Computed values

Boltzmann equation in PET-MAD (on a structure that the potential relaxed and DFT didn't) predicts that ScMgRbF6 in F-43m (temperature: 300) has a free path beyond which half of the heat is carried at 300 K by the Boltzmann equation in a learned potential of 6.5 nm.

Boltzmann equation in PET-MAD (on a structure that the potential relaxed and DFT didn't) predicts that Rh2KCsO4 in P2/m (temperature: 300) has a free path beyond which half of the heat is carried at 300 K by the Boltzmann equation in a learned potential of 25.9 nm.

Boltzmann equation in PET-OMAD (on a structure that the potential relaxed and DFT didn't) gives half-Heusler RuNbSb in F-43m (temperature: 300) a free path beyond which half of the heat is carried at 300 K by the Boltzmann equation in a learned potential of 54.6 nm.

Boltzmann equation in PET-MAD (on a structure that the potential relaxed and DFT didn't) gives NiLi2F6 in P312 (temperature: 300) a free path beyond which half of the heat is carried at 300 K by the Boltzmann equation in a learned potential of 6.6 nm.

Boltzmann equation in PET-OMat (on a structure that the potential relaxed and DFT didn't) gives VCu2LiS4 in P-42m (temperature: 300) a free path beyond which half of the heat is carried at 300 K by the Boltzmann equation in a learned potential of 57.8 nm.

Boltzmann equation in PET-MAD (on a structure that the potential relaxed and DFT didn't) predicts that double perovskite ScNaCs2F6 (temperature: 300) has a free path beyond which half of the heat is carried at 300 K by the Boltzmann equation in a learned potential of 24.4 nm.

Boltzmann equation in PET-OMAD (on a structure that the potential relaxed and DFT didn't) predicts that bismuth tantalate in P2/c (temperature: 300) has a free path beyond which half of the heat is carried at 300 K by the Boltzmann equation in a learned potential of 6.1 nm.

Boltzmann equation in PET-MAD (on a structure that the potential relaxed and DFT didn't) gives delafossite CuRhO2 in R-3m (temperature: 300) a free path beyond which half of the heat is carried at 300 K by the Boltzmann equation in a learned potential of 66.6 nm.

Boltzmann equation in PET-MAD (on a structure that the potential relaxed and DFT didn't) gives CaRbAs in P4/nmm (temperature: 300) a free path beyond which half of the heat is carried at 300 K by the Boltzmann equation in a learned potential of 4.1 nm.

Boltzmann equation in PET-OMAD (on a structure that the potential relaxed and DFT didn't) gives BaSrMg4N4 in P-3m1 (temperature: 300) a free path beyond which half of the heat is carried at 300 K by the Boltzmann equation in a learned potential of 11.0 nm.

Boltzmann equation in PET-MAD (on a structure that the potential relaxed and DFT didn't) predicts that HgGeTeO6 in P312 (temperature: 300) has a free path beyond which half of the heat is carried at 300 K by the Boltzmann equation in a learned potential of 8.6 nm.

Boltzmann equation in PET-MAD (on a structure that the potential relaxed and DFT didn't) gives Na3KS4 in P-6m2 (temperature: 300) a free path beyond which half of the heat is carried at 300 K by the Boltzmann equation in a learned potential of 5.1 nm.

Boltzmann equation in PET-MAD (on a structure that the potential relaxed and DFT didn't) gives Cs4CdP2 in R-3m (temperature: 300) a free path beyond which half of the heat is carried at 300 K by the Boltzmann equation in a learned potential of 7.3 nm.

Boltzmann equation in PET-OMAD (on a structure that the potential relaxed and DFT didn't) predicts that irarsite (IrAsS) in P213 (temperature: 300) has a free path beyond which half of the heat is carried at 300 K by the Boltzmann equation in a learned potential of 155.7 nm.

Boltzmann equation in PET-OMAD (on a structure that the potential relaxed and DFT didn't) gives Sc2TeS2 in Immm (temperature: 300) a free path beyond which half of the heat is carried at 300 K by the Boltzmann equation in a learned potential of 23.9 nm.

Boltzmann equation in PET-OMAD (on a structure that the potential relaxed and DFT didn't) gives ZrOSe in P213 (temperature: 300) a free path beyond which half of the heat is carried at 300 K by the Boltzmann equation in a learned potential of 32.3 nm.